lithium silver bismuth oxide LiAgBi2O6 (R3, #146); PBEsol+D3(BJ) (remark: doubtful: it includes the strain energy of another functional's geometry); excess enthalpy over a mechanical mixture of R-3 AgBiO3 and R-3 LiBiO3: 9.057 meV atom⁻¹